Computed values

Task: estimate the DFT-PBE result for a (001) slab of Ta2TiC3 in Immm, No. 71 (9.4 Å thin film).
Answer: density of states N(E) averaged over approximately E_F ± 0.2 eV 0.366 states/eV per atom

Task: estimate the rev-vdW-DF2 result for a 2D sheet of Ge2Al2S5 in P-3m1, No. 164 (1-layer).
Answer: mean NN distance 2.515 Å, thickness between the outermost atoms 12.01 Å and unit cell dimension a 3.616 Å

Task: estimate the PET-OMat-S+D3(BJ) (machine-learned potential) result for a 2D sheet of ScAsSe2Te in R3m, No. 160 (3L).
Answer: cleaving energy 0.77 J m-2

Task: estimate the DFT (LDA) result for a (100) slab of Li3Ga2AlO6 in C2/m, No. 12 (4.3 Å thin film).
Answer: EA 2.99 eV

Q: What does HSE06@PBE give for a 2D sheet of Bi2Te2Se in R-3m, No. 166 (3L)?
A: The ionization potential is 5.13 eV.

Task: estimate the DFT-PBEsol result for a slab model of the (110) surface of TlI (approximately 15 Å thick, with Rb on the outermost Tl sites).
Answer: EA 2.96 eV

Q: What does PET-OMat-S (machine-learned potential) give for a neutral Se-on-W antisite defect (SeW) (site 1 of 2) in NbW2MoSe8 in Pmm2, No. 25 (24-atom host supercell, chemical potentials taken from the elemental phases) (remark: doubtful: it includes the strain energy of another functional's geometry)?
A: The energy of formation is 4.02 eV.

Q: What does PW91 give for a neutral Ca monovacancy (VCa) in KCaCO3F in P-6m2, No. 187 (28-atom host supercell, chemical potentials taken from the elemental phases) (remark: doubtful: it includes the strain energy of another functional's geometry)?
A: The energy of formation is 9.80 eV.

Q: What does HSE06@PBE give for a (001) slab of tetragonal γ-LiAlO2 (4.7 Å thin film)?
A: The EA is 2.24 eV.

Task: estimate the DFT-PBEsol result for the (100) surface of SrCaTi2O6 in I-42m (10.8 Å film).
Answer: mean NN distance 1.974 Å, slab thickness between the outermost nuclei 10.03 Å and minimum atomic pair distance r_min 1.761 Å

Q: What does DFT (r2SCAN) give for CdAsP in I2_12_12_1, No. 24?
A: The enthalpy of formation is -0.14 eV atom⁻¹.

Task: estimate the PBE+D3(BJ) result for a 2D sheet of ordered W0.8Mo0.2S2 in Cm, No. 8 (2L).
Answer: mean NN distance 2.406 Å, thickness between the outermost atoms 9.208 Å and average layer-to-layer distance 6.054 Å